Simulation summary

## Bi2Rh2Sr (space group P21/m, No. 11)
r²SCAN results
absorption of a small sphere in water (400 to 700 nm): 26 μm²/μm³
absorption of a small sphere in water (700 to 1350 nm): 6.6 μm²/μm³

## Au6ZnAl2 (space group Fmmm)
r²SCAN results
absorption of a small sphere in water (400 to 700 nm): 17 μm²/μm³
absorption of a small sphere in water (700 to 1350 nm): 2.3 μm²/μm³

## YZr3 (space group Cmcm, No. 63)
r²SCAN results
absorption of a small sphere in water (400 to 700 nm): 13 μm²/μm³
absorption of a small sphere in water (700 to 1350 nm): 4.2 μm²/μm³

## B4C3Ni4Sc3 (space group I4/mmm, No. 139)
r²SCAN results
absorption of a small sphere in water (400 to 700 nm): 16 μm²/μm³
absorption of a small sphere in water (700 to 1350 nm): 5.8 μm²/μm³

## Ge2S3Sc6Si (space group C2/m, No. 12)
r²SCAN results
absorption of a small sphere in water (400 to 700 nm): 18 μm²/μm³
absorption of a small sphere in water (700 to 1350 nm): 6.5 μm²/μm³

## ScZr5 (space group Amm2, No. 38)
r²SCAN results
absorption of a small sphere in water (400 to 700 nm): 12 μm²/μm³
absorption of a small sphere in water (700 to 1350 nm): 4.1 μm²/μm³

## Hf2Ni2Si3 (space group Cmcm, No. 63)
r²SCAN results
absorption of a small sphere in water (400 to 700 nm): 13 μm²/μm³
absorption of a small sphere in water (700 to 1350 nm): 4.3 μm²/μm³

## Ga2IrLa (space group P21/m, No. 11)
r²SCAN results
absorption of a small sphere in water (400 to 700 nm): 16 μm²/μm³
absorption of a small sphere in water (700 to 1350 nm): 5.4 μm²/μm³

## Hf2Sc2Zr (space group R-3m, No. 166)
r²SCAN results
absorption of a small sphere in water (400 to 700 nm): 20 μm²/μm³
absorption of a small sphere in water (700 to 1350 nm): 5.5 μm²/μm³

## Ga9Pt2Yb3 (space group Immm, No. 71)
r²SCAN results
absorption of a small sphere in water (400 to 700 nm): 12 μm²/μm³
absorption of a small sphere in water (700 to 1350 nm): 3.9 μm²/μm³

## GdRu2P2 (space group I4/mmm)
r²SCAN results
absorption of a small sphere in water (400 to 700 nm): 15 μm²/μm³
absorption of a small sphere in water (700 to 1350 nm): 5.8 μm²/μm³

## Ru2Zr (space group Fd-3m, No. 227)
r²SCAN results
absorption of a small sphere in water (400 to 700 nm): 9.1 μm²/μm³
absorption of a small sphere in water (700 to 1350 nm): 2.2 μm²/μm³